When a defect pair of a fluorine interstitial and a boron dopant on a gallium site (F_i–B_Ga) in wurtzite GaN (charge 0, spin 1/2, about Cs symmetry, nucleus: N with 4 Ga at 1.90 to 1.96 Å, 2.63 Å from the atom with the most spin, mean of 2 alike) is calculated with r²SCAN on HSE06 geometries, the ¹⁴N NQCC is -0.77 MHz and the net unpaired spin inside the atomic Voronoi polyhedron is 0.031 electrons.

When a defect pair of a titanium dopant on a silicon site and a carbon dopant on a silicon site (Ti_Si–C_Si) in beta-Si3N4 (charge -1, spin 1/2, about Cs symmetry, nucleus: N with 1 C at 1.34 Å, 1 Si at 1.71 Å and 1 Ti at 1.99 Å, 1.99 Å from the atom with the most spin) is calculated with r²SCAN on HSE06 geometries (remark: the sign means little, as η is near 1), the ¹⁴N NQCC is 3.22 MHz.